* monoclinic CuF2: optB88-vdW (remark: in its own antiferromagnetic order) net spin moment 0.00 μB/atom
* GdVO4 (I41/amd): PBE (remark: in its own antiferromagnetic order) net spin moment 0.00 μB/atom
* B2 CoAl (Pm-3m): PBE+D3 net spin moment 0.00 μB/atom
* YbB6 (ytterbium boride) (Pm-3m): r²SCAN-L net spin moment 0.00 μB/atom
* VOCl (Pmmn): vdW-DF3-opt2 (remark: in its own antiferromagnetic order) net spin moment 0.00 μB/atom
* Co3O4 (Fd-3m): r²SCAN+D3 (remark: D3 may have made this false; in its own antiferromagnetic order) net spin moment 0.00 μB/atom
* CuSO4·5H2O (P-1): MS2 net spin moment 0.05 μB/atom
* L10 MnPt: rev-vdW-DF2 (remark: in its own antiferromagnetic order) net spin moment 0.00 μB/atom
* daubréelite (FeCr2S4): HSEsol net spin moment 0.29 μB/atom [experimental value: saturation moment per atom = 0.214 μB (spinel)]
* CrAs (chromium arsenide) (Pnma): AM05 (remark: in its own antiferromagnetic order) net spin moment 0.00 μB/atom [experimental value: CrAs (zincblende, F-43m): saturation moment per atom = 1.5 μB (film, 300 K, epitaxial on GaAs(001), field in plane, SQUID magnetometry)]
* rock-salt SmTe (Fm-3m), 4f electrons in the valence: HSEsol net spin moment 3.00 μB/atom
* MnGeP2 chalcopyrite: vdW-DF3-opt2 (remark: in its own antiferromagnetic order) net spin moment 0.00 μB/atom
* inverse Heusler Fe2CoGa: HSEsol net spin moment 1.78 μB/atom [experimental value: Fe2CoGa (L2_1, Fm-3m): saturation moment per atom = 1.27 μB]
* MgCr2O4 (magnesium chromium oxide) (Fd-3m): SCAN (remark: in its own antiferromagnetic order) net spin moment 0.00 μB/atom
* V4O7 (vanadium oxide) (P-1): AM05 net spin moment 0.09 μB/atom
* CsCl-type LuIr: revPBE net spin moment 0.00 μB/atom
* Gd3Ga5O12 (gadolinium gallium oxide) (Ia-3d): r²SCAN0 (remark: in its own antiferromagnetic order) net spin moment 0.00 μB/atom
* γ′-Ni3Al (Pm-3m): HSEsol net spin moment 0.31 μB/atom [experimental value: saturation moment per atom = 0.0575 μB (L12)]
* KOs2O6 (potassium osmium oxide) (Fd-3m): AM05 net spin moment 0.00 μB/atom
* alpha-BiFeO3: PBE+U (remark: in its own antiferromagnetic order) net spin moment 0.00 μB/atom [experimental value: BiFeO3 (perovskite): saturation moment per atom = 0.01 μB (in a saturating field, 5 K, weak ferromagnetism of canted antiferromagnet, epitaxial film, SQUID magnetometry)]
* trirutile CoSb2O6: LDA (remark: in its own antiferromagnetic order) net spin moment 0.00 μB/atom
* C40 VSi2 (P6422): r²SCAN-L net spin moment 0.00 μB/atom
* KEuGeS4 (P21): AM05 net spin moment 0.86 μB/atom
* CaMn2O4 marokite: B3LYP (remark: in its own antiferromagnetic order) net spin moment 0.00 μB/atom
* Gd-Pd compound GdPd (Cmcm): r2SCAN net spin moment 3.71 μB/atom
* mullite-type BiMn2O5: vdW-DF2 (remark: in its own antiferromagnetic order) net spin moment 0.00 μB/atom
* MgCu2-type CePt2: HSE06 (remark: in its own antiferromagnetic order) net spin moment 0.00 μB/atom
* GdC2 (I4/mmm): r²SCAN0 (remark: in its own antiferromagnetic order) net spin moment 0.00 μB/atom
* GdScS3 (gadolinium scandium sulfide) (Pnma): r²SCAN0 (remark: in its own antiferromagnetic order) net spin moment 0.00 μB/atom
* δ-TiH2: LAK net spin moment 0.08 μB/atom
* francisite (BiCu3O2(SeO3)2Cl): PBE (remark: in its own antiferromagnetic order) net spin moment 0.00 μB/atom
* Rb2CuCl4 (Cmce): revTPSS net spin moment 0.14 μB/atom